Calculated properties

formula & symmetry & case & functional & remark & result \\
\hline
anatase (titania) & - & substitutional Ce on the Ti site (Ce$_{\mathrm{Ti}}$) & r2SCAN with HSE06 band edges & - & transition level above valence band (+1/0) 0.74 eV; transition level below conduction band (+1/0) 2.89 eV \\
enargite-type copper selenophosphate & - & neutral P vacancy (V$_{\mathrm{P}}$), P-rich & r2SCAN & - & formation energy 1.9 eV \\
Pd2Ag & I4/mmm & (103) surface, ending in Pd2Ag over Pd2Ag & r2SCAN & - & work function 5.0 eV \\
Gd$_{0.5}$Bi$_{0.5}$VO$_{4}$ & I4$_{1}$/amd, #141 & random alloy & r2SCAN & - & mean sizes of spin moments in atomic spheres (Gd) 6.88 μB \\
L21 Ni$_{2}$HfAl(100) surface & - & terminated by half a layer of Ni over HfAl & r2SCAN & - & work function 4.4 eV \\
strontium dicarbide-II(111) surface & C2/c, #15 & terminated by C over Sr, from the bulk band edges & r2SCAN & - & ionization potential 5.5 eV \\
Co$_{7}$Ge$_{4}$(10$\bar{1}$0) surface & P$\bar{6}$m2, #187 & terminated by 4 Co over Co$_{2}$Ge$_{2}$ & r2SCAN & - & work function 4.9 eV \\
Ag$_{2}$Ti$_{4}$O$_{9}$ & C2/m, #12 & neutral Ag vacancy (V$_{\mathrm{Ag}}$), site 4i at 0.02 0 0.38, Ag-rich & r2SCAN & - & formation energy 0.8 eV \\
Co$_{0.5}$Zn$_{0.5}$Pt & P4/mmm, #123 & random alloy & r2SCAN & - & volume 14 Å³ per atom \\
Ba5Ta4O15 & P-3m1 & (01-11) surface, ending in O over Ba, from the bulk band edges & r2SCAN & - & electron affinity 0.1 eV \\
SrMg$_{2}$N$_{2}$(0001) surface & P$\bar{3}$m1, #164 & terminated by Mg over N, from the bulk band edges & r2SCAN & - & electron affinity 0.9 eV \\
C$_{18}$H$_{20}$N$_{4}$NiO$_{6}$(001) surface & P$\bar{1}$, #2 & terminated by H over H, C, H, N, 2 C, CH, 2 C and N & r2SCAN+rVV10 & - & moment within spheres of topmost atoms (Ni) 1.66 μB \\
La$_{3}$Ir$_{0.375}$Ta$_{0.625}$O$_{7}$ & Cmcm, #63 & random alloy & HSE06 & - & theoretical band gap 1.8 eV \\
Zn$_{2}$GeSiP$_{4}$ & I$\bar{4}$, #82 & Si vacancy (V$_{\mathrm{Si}}$) & r2SCAN with HSE06 band edges & - & transition level above valence band (+2/+1) 0.31 eV; transition level below conduction band (+2/+1) 1.57 eV; transition level above valence band (+1/0) 0.48 eV; transition level below conduction band (+1/0) 1.41 eV \\
low quartz (silicon dioxide) & - & Si vacancy paired with interstitial Li (V$_{\mathrm{Si}}$–Li$_{\mathrm{i}}$) & HSE06 & the host may rearrange around v_Si–Li_i(+1) & binding energy (positive if they attract) (v_Si(0) + Li_i(+1) → v_Si–Li_i(+1)) -0.09 eV \\
Sr$_{3}$Ir$_{4}$Sn$_{4}$(211) surface & I$\bar{4}$3m, #217 & terminated by SrIrSn over 2 Ir & r2SCAN & - & work function 2.9 eV \\
Ag$_{2}$SiO$_{3}$ (silver metasilicate) & P2$_{1}$2$_{1}$2$_{1}$, #19 & - & r2SCAN & - & nearest neighbours (Si–O) 1.60 Å; nearest neighbours (Ag–O) 2.15 Å \\
KN2SO2F5 & P21/m & - & r2SCAN+rVV10 & - & layer thickness between outermost nuclei 9.87 Å; layer spacing in the crystal 10.33 Å; shortest contact between layers 2.83 Å \\
Ca$_{4}$Ni$_{3}$C$_{5}$(001) surface & C2/m, #12 & terminated by Ca over C & r2SCAN & - & work function 1.7 eV \\
Cs$_{2}$Te$_{2}$ & Pbam, #55 & substitutional Sb on the Te site (Sb$_{\mathrm{Te}}$) & HSE06 & - & transition level above valence band (+1/0) 0.00 eV; transition level below conduction band (+1/0) 1.83 eV; transition level above valence band (0/-1) 0.87 eV; transition level below conduction band (0/-1) 0.96 eV \\
BaNd$_{2}$NiO$_{5}$(011) surface & Immm, #71 & terminated by half a layer of Ba over O & r2SCAN+U & 4f levels left out & empty surface states below conduction bottom 0.27 eV; tensile surface stress averaged over directions 0.7 N/m \\
Ga$_{8}$Ge(011) surface & Fmmm, #69 & terminated by Ga$_{2}$Ge over 3 Ga and, on the other side, terminated by 3 Ga over 3 Ga & r2SCAN & - & mean surface energy 0.43 J/m²; mean tensile surface stress averaged over directions 0.5 N/m \\
Mn6Ga29 & P-1 & neutral Ga vacancy, site 2i at 0.05 0.9 0.02, Ga-rich & r2SCAN & - & formation energy 0.2 eV \\
YScS$_{3}$(001) surface & Pnma, #62 & terminated by 2 S over S, from the bulk band edges & r2SCAN & - & electron affinity 4.1 eV \\